[hybrid DFT (HSE06)] orthorhombic RaZnOS [Cmcm, orthorhombic]: lattice thermal conductivity along a at 300 K by the Boltzmann equation in HSE06 = 2.81 W/(m K), lattice thermal conductivity along b at 300 K by the Boltzmann equation in HSE06 = 2.12 W/(m K), lattice thermal conductivity along c at 300 K by the Boltzmann equation in HSE06 = 3.64 W/(m K), free path beyond which half of the heat is carried at 300 K by the Boltzmann equation in HSE06 = 34.3 nm, mean lattice thermal conductivity with one isotope of each element at 300 K by the Boltzmann equation in HSE06 = 2.87 W/(m K), share of the heat-carrying phonons' scattering that is by four-phonon collisions at 300 K by the Boltzmann equation in HSE06 = 10.1 %